Compound & Space group & System & Method & Share of the heat-carrying phonons' scattering that is by four-phonon collisions in r2SCAN with dispersion forces at 300 K [%] & Free path beyond which half of the heat is carried at 300 K by the Boltzmann equation in r2SCAN [nm] \\
\hline
CuHg$_{2}$GaTe$_{4}$ & I$\bar{4}$, #82 & temperature: 300 & r²SCAN+rVV10 & 27 & 96.2 \\